First-principles data

With r2SCAN, we obtain for the jump of one host Sc atom into a neighboring Sc vacancy in ScAl [Pm-3m] (3.37 Å jump with fractional vector 1, 0, 0) (remark: not checked against measurements; may depend on the cell's size; the crystal distorts easily, so it may depend on the cell) a migration energy Em of 1.54 eV.
With ωB97M-V/SMD//B3LYP-D4 with no outer waters and a literature proton hydration energy, we obtain for [FeF(H2O)5]²⁺(aq) ⇌ [FeF(OH)(H2O)4]⁺(aq) + H⁺(aq) (remark: this method missed its lab check; the method's mean absolute error on like measurements is 4.1 log units) a pK_a at 25 °C of -4.0 and a standard Gibbs free energy of reaction at 25 °C of -22.9 kJ/mol.
With transition-state theory on optB88-vdW//r²SCAN+rVV10, we obtain for the reaction O-H* + HfCp(NMe2)3 → O-Hf(C5H5)(NMe2)2* + HNMe2 (HfCp(NMe2)3 = (cyclopentadienyl)tris(dimethylamido)hafnium) at a full inhibitor layer of acetylacetone (enol) (bound by Hacac + OH* → C5H7O2* + H2O; 3.3 per nm²) on amorphous HfO2 with 6.7×10¹⁴ OH/cm² (1.19 nm² supercell, gas pressure 10 Pa) (remark: not checked against measurements; a higher saddle may lie on the way; a surface atom is drawn up, over an unknown barrier; an unconfirmed saddle; one patch of a glass that a learned potential made; with estimated vibrations) a log10 of the net rate per site in s⁻¹ at 150 °C, ignoring competing reactions of -21.3, a log10 of the net rate per site in s⁻¹ at 250 °C, ignoring competing reactions of -18.6 and a log10 of the net rate per site in s⁻¹ at 350 °C, ignoring competing reactions of -16.7.
With PBEsol, we obtain for Zn-doped α-PbO2-type TiO2 (1 Zn_Ti + 1 V_O per 16 f.u.) (relaxed to zero stress, lowest-energy configuration sampled) (remark: the same calculation in r2SCAN+rVV10 missed its lab check; these methods wrongly put other TiO2 phases below rutile; the α-PbO2-type cell's phonons weren't tested) an E_rel (rutile reference) of 13.4 meV per formula unit.
With HSE06 on r²SCAN geometries, we obtain for an O atom (bonded to 2 In and 1 Ga; to 2 In and 2 Ga without the defect; 1.57 Å from the defect) at an O vacancy holding two H (charge +2; as one H on metal and a hydroxyl; the missing O was bonded to 1 In and 2 Ga; nearest metals In at 2.0 Å, Ga at 2.2 Å, Ga at 2.2 Å, Ga at 3.2 Å and In at 3.3 Å) in non-crystalline In-Ga oxide of metal composition In:Ga = 1:1 (remark: such values missed their lab check; a learned potential made the glass; the structure isn't a minimum in HSE06) an oxygen-17 quadrupolar coupling C_Q of 3.22 MHz.
With ωB97M-V//ωB97X-D3(BJ), we obtain for gaseous PS2 (name: phosphorus disulfide) (remark: spin-contaminated) a sulfur 3p content of the orbital vacated by vertical electron removal of 66 %, a phosphorus 3p content of the orbital vacated by vertical electron removal of 16 %, a phosphorus 3s content of the orbital vacated by vertical electron removal of 12 %, a residual weight of the vertically ionized orbital after projecting out the occupied free-atom shells of 5 % and a root-mean-square radius of the orbital emptied on vertical ionisation of 1.9 Å.
Calculations on the etch step (*Si)SiF3 + HCl(g) → *SiH + SiClF3(g) (HCl breaking the last Si-Si back bond; once the site has reacted with 2 F2) on F-Si(100) surface (2×1, 1 F on each dimer atom) (1.18 nm² slab model) with r²SCAN+rVV10 (remark: may include the relief of strain in an etched pit) yield a Δμ⊥ per cell (outward positive, post-step minus pre-step surface, any gas product gone) of 0.07 e Å.
With ωB97M-V//ωB97X-D3(BJ), we obtain for the reactant complex of the gas-phase ligand exchange Cu(acac)2 + SiH3N(CH3)2 → Cu(N(CH3)2)(acac) + SiH3OC(CH3)(CHC(CH3)(O)) (doublet; acac: acetylacetonate) (remark: not checked against measurements) an enthalpy relative to the separated reactants at 298 K of -49.4 kJ/mol.